## *Mo(NH2)F2 → *MoF2 + *NH2 on β-Mo2N(001) (Mo/N-terminated)
RPBE//rev-vdW-DF2 results
remark: this method puts whole depositions too far uphill
reaction energy (each species adsorbed separately): 0.42 eV

## hydrogenated a-SiCN containing 39 atom % H (Si36N22C28H54 supercell), reaction Si-H + HF → Si-F + H2 of one molecule with one Si-H bond, lowest obtained in a survey of bonds of the same type
r2SCAN on r2SCAN+rVV10 geometries results
remark: the same calculation in r2SCAN+rVV10 missed its lab check on reaction energies; the glass is a bond-switching model
reaction energy (from the free gas and the empty glass, with the by-product removed to the gas, negative if favourable): -1.60 eV

## HfAl2O5 glass, reaction Al-O + H2O → Al-OH + H-O of one molecule with one Al-O bond, lowest obtained in a survey of bonds of the same type
r2SCAN on r2SCAN+rVV10 geometries results
remark: the same calculation in r2SCAN+rVV10 missed its lab check on reaction energies; a learned potential made the glass; the search is unsure in glasses with a metal; the attacked bond doesn't fully break
reaction energy (from the free gas and the empty glass, negative if favourable): -0.65 eV

## amorphous SiO2 surface bearing 4.1 OH groups per nm², reaction C3H9OSi* + H* → C3H10OSi at a full inhibitor layer of (diethylamino)trimethylsilane (bound by SiMe3(NEt2) + H* → SiC3H9* + C4H11N; 2.8 per nm²), in-plane cell area 1.45 nm²
optB88-vdW//r2SCAN+rVV10 results
remark: r2SCAN+rVV10 missed its lab check on layers' densities and losses; one patch of a glass that a learned potential made; the slab has a lower form
reaction energy (to the adsorbed products): 1.36 eV
reaction energy (to the separated products): 2.20 eV
desorption energy of the gaseous product: 0.84 eV

## Si0.5Ge0.5(100)-2×1 capped with one Cl per dimer atom, etch step (*Si)2GeCl2 + H(g) → (*Si)GeHCl2 + *Si• (H• breaking the Ge-Si back bond, from the Ge side; once the site has reacted with 1 Cl2), initial first coordination shell of one Ge: Cl at 2.14, 2.24 Å and Si at 2.37, 2.46 Å, in-plane cell area 1.22 nm²
r2SCAN+rVV10 results
remark: not checked against measurements; includes the strain of a crowded layer; one random arrangement of the alloy
reaction energy (from the separated reactants to the product): -1.97 eV
reaction energy (from the separated reactants to the product, at the best site found): -2.13 eV

## the reaction SiCl* + H* → HCl* + Si* on Si-terminated ZrSi2(021) (axes c < a < b)
optB88-vdW//rev-vdW-DF2 results
remark: not checked against measurements
reaction energy (each species adsorbed separately): 1.55 eV

## the reaction Ru(C2H5)* → Ru(C2H4)* + H* on Ru(10-11)
r2SCAN+rVV10//rev-vdW-DF2 results
remark: this method puts whole depositions too far uphill
reaction energy (each species adsorbed separately): -0.42 eV

## the reaction SiBrI* → SiI* + Br* on Si-terminated C49-TiSi2(021) (axes a < c < b)
RPBE//rev-vdW-DF2 results
remark: not checked against measurements
reaction energy (each species adsorbed separately): -0.93 eV

## the reaction CHCC* → CCC* + H* on Ni(111)
r2SCAN+rVV10//rev-vdW-DF2 results
remark: not checked against measurements
reaction energy (each species adsorbed separately): 0.37 eV

## W(CO)3* → W(CO)2* + CO* on Si-terminated tetragonal WSi2(112)
optB88-vdW//rev-vdW-DF2 results
remark: this method puts whole depositions too far uphill
reaction energy (each species adsorbed separately): 0.45 eV

## amidine formation on Ir(111) via Me-amd(ad) + NH3(ad) → HMe-amd(ad) + NH2(ad), HMe-amd: N,N'-dimethylacetamidine, Me-amd: N,N'-dimethylacetamidinate
r2SCAN+rVV10//rev-vdW-DF2 results
remark: not checked against measurements
reaction energy (each species adsorbed separately): 0.42 eV

## W(110) with 0.9 F per nm² on its terrace, etch step *WO + *F → WOF(g) (the W is an adatom, and takes F from the terrace), 1.13 nm² cell
RPBE//r2SCAN+rVV10 results
remark: not checked against measurements
reaction energy (to the adsorbed products, before desorption): -1.26 eV